First-principles data

Within TASK, Si on C's site near the interface of nitrided SiO2 on the polar faces of 4H-SiC (3.1 Å into the 4H-SiC from interface 2, the C face, (000-1), of 4H-SiC against nitrided SiO2, at a site bonded to 4 Si) (remark: one site in one model; not converged with the cell's size; the same calculation in HSE06 missed its lab check) is found to have a position of the +1/0 charge transition level relative to the valence-band maximum of 4H-SiC of 0.45 eV.